Simulation summary

BaAg2SnSb (I4mm) by DFT-PBEsol => density 7.54 g/cm³, states at Fermi level 0.28 per eV per atom
Li2Be2O3 (C2/m) by DFT-r2SCAN => density 2.51 g/cm³, energy above competing phases 32 meV/atom, cohesive energy 5.27 eV/atom
GeAs2Te4 (R-3m) by optB86b-vdW => density 6.26 g/cm³, energy above competing phases 9 meV/atom; vs lab value: density = 6.26 g/cm³ (trigonal, X-ray density)
lead bromide iodide (Pnma) by rev-vdW-DF2 => density 6.78 g/cm³, energy above competing phases 2 meV/atom
NaPdP (P213) by DFT-r2SCAN => density 4.37 g/cm³, cohesive energy 3.38 eV/atom, states at Fermi level 0.21 per eV per atom
Li5Pd4Zn2Ga7 (P-3m1) by DFT-r2SCAN => density 7.04 g/cm³, cohesive energy 3.07 eV/atom, states at Fermi level 0.282 per eV per atom
CsSc3Bi2Te2 (R-3m) by r2SCAN+rVV10 => density 6.31 g/cm³, energy above competing phases 8 meV/atom, cohesive energy 4.10 eV/atom, states at Fermi level 0.13 per eV per atom
CsKCdSiS4 (I-4) by DFT-r2SCAN => density 3.26 g/cm³, energy above competing phases 32 meV/atom
MgAu2O4 (P2/m) by DFT-r2SCAN => density 7.32 g/cm³, cohesive energy 3.69 eV/atom
NaLuO2 (R-3m) by r2SCAN+rVV10 => density 7.41 g/cm³, energy above competing phases -144 meV/atom, cohesive energy 5.97 eV/atom
CsAgZnTe2 (I-4m2) by r2SCAN+rVV10 => density 5.97 g/cm³, cohesive energy 2.80 eV/atom
Ba2SrHg2 (I4/mmm) by r2SCAN+rVV10 => density 6.58 g/cm³, energy above competing phases 3 meV/atom, cohesive energy 2.07 eV/atom, states at Fermi level 0.69 per eV per atom
V3CoSi4 (R3) by DFT-PBEsol => density 5.44 g/cm³, states at Fermi level 0.63 per eV per atom
CsScO2 (P63/mmc) by r2SCAN+rVV10 => density 5.47 g/cm³, energy above competing phases 77 meV/atom, cohesive energy 5.56 eV/atom
CsNaTiO3 (Cmcm) by DFT-r2SCAN => density 4.41 g/cm³, energy above competing phases -4 meV/atom, cohesive energy 5.14 eV/atom
CaLa5Al2 (Amm2) by DFT-r2SCAN => density 5.27 g/cm³, cohesive energy 3.83 eV/atom, states at Fermi level 1.078 per eV per atom
Rh2MnIn (Fm-3m) by DFT-r2SCAN => density 10.21 g/cm³, energy above competing phases -18 meV/atom, cohesive energy 4.66 eV/atom, states at Fermi level 0.33 per eV per atom
TlCrSn2Se6 (C2/m) by r2SCAN+rVV10 => density 5.58 g/cm³, energy above competing phases -2 meV/atom, cohesive energy 3.49 eV/atom
Pt4Be3 (I41/amd) by DFT-r2SCAN => density 15.63 g/cm³, energy above competing phases -1 meV/atom, cohesive energy 5.60 eV/atom, states at Fermi level 0.24 per eV per atom
LiBaP (P213) by r2SCAN+rVV10 => density 3.71 g/cm³, energy above competing phases 44 meV/atom, cohesive energy 3.54 eV/atom
Os2B (P63/mmc) by DFT-r2SCAN => density 18.69 g/cm³, energy above competing phases 51 meV/atom, cohesive energy 7.60 eV/atom, states at Fermi level 0.40 per eV per atom
Mg2Ir5BeB2 (P4/mbm) by DFT-r2SCAN => density 14.15 g/cm³, energy above competing phases -40 meV/atom, cohesive energy 6.08 eV/atom, states at Fermi level 0.35 per eV per atom
PdTe (P4/nmm) by DFT-r2SCAN => density 8.41 g/cm³, energy above competing phases 141 meV/atom, cohesive energy 3.42 eV/atom, states at Fermi level 0.57 per eV per atom; vs lab value: PdTe (P63/mmc): cohesive energy = 626 kJ/mol (heats of formation); PdTe (kotulskite, nickeline type, P63/mmc): density = 9.18 g/cm³
palladium thiophosphate (P-3m1) by DFT-r2SCAN => density 3.36 g/cm³, energy above competing phases -60 meV/atom, cohesive energy 3.68 eV/atom
PtCdIn (F-43m) by DFT-r2SCAN => density 10.76 g/cm³, energy above competing phases 25 meV/atom, cohesive energy 3.51 eV/atom, states at Fermi level 0.40 per eV per atom
germanium telluride (Pnma) by r2SCAN+rVV10 => density 5.86 g/cm³, cohesive energy 3.29 eV/atom; vs lab value: GeTe (R3m): density = 6.14 g/cm³, cohesive energy = 589 kJ/mol (heats of formation)
BaNb2WSe6 (P-6) by DFT-r2SCAN => density 6.34 g/cm³, cohesive energy 5.01 eV/atom
cesium selenide (Fdd2) by r2SCAN+rVV10 => density 4.14 g/cm³, energy above competing phases 78 meV/atom, cohesive energy 2.66 eV/atom; vs lab value: Cs2Se (phase not stated): density = 4.39 g/cm³ (pycnometric), cohesive energy = 2.85 eV per atom (heats of formation)
L21 LaAg2In by DFT-r2SCAN => density 8.35 g/cm³, energy above competing phases 16 meV/atom, cohesive energy 3.42 eV/atom, states at Fermi level 0.36 per eV per atom
Li2NiRuAs2 (Pmc21) by DFT-r2SCAN => density 6.13 g/cm³, energy above competing phases 30 meV/atom, cohesive energy 3.86 eV/atom, states at Fermi level 0.39 per eV per atom
Ba6PbBi2 (I4/mmm) by DFT-r2SCAN => density 5.61 g/cm³, cohesive energy 3.02 eV/atom, states at Fermi level 0.443 per eV per atom
ordered Sr0.5Ca0.5I0.5Cl1.5 (P21) by r2SCAN+rVV10 => density 3.46 g/cm³, energy above competing phases 37 meV/atom, cohesive energy 4.19 eV/atom